DFT results

## rhombohedral GaIn3O6 (space group R-3)
derived from a search for surface states (r2SCAN) results
remark: may differ on a face or cut of like energy
fraction of the bulk semilocal band gap retained at the surface: 48 %

## monoclinic Ga2BaAs2 (space group P2_1/c)
derived from a search for surface states (r2SCAN+rVV10) results
remark: may differ on a face or cut of like energy
fraction of the bulk semilocal band gap retained at the surface: 79 %

## orthorhombic MgSiAsP (space group I2_12_12_1)
derived from a search for surface states (r2SCAN) results
remark: may differ on a face or cut of like energy
fraction of the bulk semilocal band gap retained at the surface: 74 %

## Ba4In6O13 (space group Iba2)
derived from a search for surface states (r2SCAN) results
remark: may differ on a face or cut of like energy
fraction of the bulk semilocal band gap retained at the surface: 100 %

## rhombohedral ZnCd4S5 (space group R3m)
derived from a search for surface states (r2SCAN+rVV10) results
fraction of the bulk semilocal band gap retained at the surface: 100 %

## Pb6SiO8 (space group F-43m)
derived from a search for surface states (r2SCAN) results
remark: the crystal distorts in a learned potential
fraction of the bulk semilocal band gap retained at the surface: 97 %

## Ba(BrO3)2 (space group C2/c)
derived from a search for surface states (r2SCAN) results
remark: may differ on a face or cut of like energy
fraction of the bulk semilocal band gap retained at the surface: 98 %

## tetragonal Cu2BaO2 (space group I4_1/amd)
derived from a search for surface states (r2SCAN) results
fraction of the bulk semilocal band gap retained at the surface: 83 %

## trigonal AlGeO3 (space group P-31m)
derived from a search for surface states (r2SCAN+rVV10) results
fraction of the bulk semilocal band gap retained at the surface: 0.00 %

## Tm2TeS2 (space group Immm)
derived from a search for surface states (r2SCAN+rVV10) results
remark: may differ on a face or cut of like energy; 4f levels left out
fraction of the bulk semilocal band gap retained at the surface: 100 %

## orthorhombic InBiSe (space group Pnma)
derived from a search for surface states (r2SCAN+rVV10) results
remark: may differ on a face or cut of like energy
fraction of the bulk semilocal band gap retained at the surface: 95 %

## tetragonal NbDyO4 (space group I4_1/a)
derived from a search for surface states (r2SCAN) results
remark: 4f levels left out
fraction of the bulk semilocal band gap retained at the surface: 96 %

## tetragonal Ga2SiSe (space group I-42d)
derived from a search for surface states (r2SCAN) results
fraction of the bulk semilocal band gap retained at the surface: 81 %

## ZnBeGe2N4 (space group Pc)
derived from a search for surface states (r2SCAN) results
remark: may differ on a face or cut of like energy
fraction of the bulk semilocal band gap retained at the surface: 86 %

## orthorhombic Al2InN3 (space group Cmc2_1)
derived from a search for surface states (r2SCAN) results
remark: may differ on a face or cut of like energy
fraction of the bulk semilocal band gap retained at the surface: 67 %

## monoclinic V2Bi4O11 (space group P2_1/c)
derived from a search for surface states (r2SCAN) results
fraction of the bulk semilocal band gap retained at the surface: 87 %

## cubic Zn3HgSe4 (space group P-43m)
derived from a search for surface states (r2SCAN+rVV10) results
remark: may differ on a face or cut of like energy
fraction of the bulk semilocal band gap retained at the surface: 95 %

## α-PbAlO4B
derived from a search for surface states (r2SCAN) results
remark: may differ on a face or cut of like energy
fraction of the bulk semilocal band gap retained at the surface: 58 %

## tetragonal ZnTl2GeTe4 (space group I-42m)
derived from a search for surface states (r2SCAN) results
remark: may differ on a face or cut of like energy; a narrow gap among heavy atoms, without spin-orbit coupling
fraction of the bulk semilocal band gap retained at the surface: 100 %